Simulation summary

transition-state theory on PBEsol run on a single Mn adatom at an A step (with a square microfacet) of Hf(0001) (remark: the same calculation in r2SCAN+rVV10 missed its lab check on barriers; functionals disagree on its spin; the prefactor is assumed, and may be tenfold off) finished: exchange-mediated step-descent rate per path, 25 °C = 460000 s⁻¹, exchange-mediated step-descent rate per path, 100 °C = 9.4e+06 s⁻¹, exchange-mediated step-descent rate per path, 250 °C = 3e+08 s⁻¹, exchange-mediated step-descent rate per path, 400 °C = 2e+09 s⁻¹